Calculated properties

MS0 gives Ca2Pt7ZnP3 (I-4m2) a mean density of states in a window of roughly ±0.4 eV centred on E_F of 0.309 states/eV per atom.

r²SCAN-L predicts that TiTaCN (R3m) has a mean density of states in a window of roughly ±0.4 eV centred on E_F of 0.341 states/eV per atom.

N12-SX gives the V_{As}[0] defect (site 2 of 6) in In4Al3As6Sb (Cm) (42-atom host supercell) a calculated maximum bandgap in the neighbourhood of the Fermi energy of 0.295 eV and a calculated gap between the highest occupied and lowest unoccupied levels of 0.000 eV.

hybrid DFT (HSE06) gives the (1 0 1) facet of Ta4FePt (P4/mcc) (film thickness 3.9 Å) an E_vac − E_F of 4.2 eV.

DFT (r2SCAN) predicts that Ti3Pt4Si4 (C2/m) has a lattice parameter a of 7.809 Å, a b lattice parameter of 12.63 Å and a unit cell dimension c of 3.894 Å.

PET-MAD-S 1.6 (machine-learned potential) predicts that Ti2IrRh5 (I4/mmm) has a modulus of rigidity (Hill average) of 128.2 GPa, a VRH-averaged elastic modulus E of 322.6 GPa, a maximum zone-centre vibrational frequency of the computational cell of 265.7 cm⁻¹, an E_mix (ref. TiIr3 and TiRh3, both Pm-3m) of -4.518 meV per atom, a Hill-averaged Poisson ratio of 0.258 and a longitudinal wave speed c_L in a polycrystal of 5.761 km/s.

SOGGA predicts that the (1 0 0) facet of CsThS2F (P21/m) (film thickness 7.9 Å) has a surface energy per unit area of 0.5 J/m².

DFT (LDA) gives Nb6MoRu (Pm-3) a mean density of states in a window of roughly ±0.4 eV centred on E_F of 1.012 states/eV per atom.

SevenNet-l3i5 (machine-learned potential) gives Zn substituting for Al in Ga3AlP3Sb (Amm2) (1 in 4) a substitutional energy of 0.3 eV.

MACE-MPA-0 (machine-learned potential) gives Ni3Cu7 (C2/m) a wavenumber of the lowest-lying optical phonon at the Brillouin zone centre (negative if imaginary) of 97.33 cm⁻¹.

DFT (PBEsol) predicts that the Na_{Hf} defect in hafnium germanate (HfGeO4) (C2/c) (1/4 substitution) (remark: doubtful: it relaxed to a cell whose proportions differ from the given one's by over 8%) has a substitutional energy of 12.2 eV.

DFT (PBEsol) predicts that a neutral Bi vacancy in Ca2BiO4 (Fd-3m) (56-atom cell) has a mean density of states in a window of roughly ±0.4 eV centred on E_F of 0.258 states/eV per atom.

hybrid DFT (HSE06) gives a (001) film of PtCu2 (about 11 Å thick) a calculated band gap of 0.0 eV.

DFT (PBEsol) predicts that LaSc2Ga4 (Immm) has a Debye characteristic temperature from elastic data of 345.8 K.

hybrid DFT (HSE06) predicts that a (100) film of Ni2Si (about 8 Å thick, with Pd for the outermost Ni) has an E_vac − E_F of 4.8 eV.

SevenNet-l3i5 (machine-learned potential) gives the Al_{Si} defect (4-fold site) in Ba2MgAu4Si3 (P-4m2) (1/12 substitution) a substitutional energy of -0.4 eV.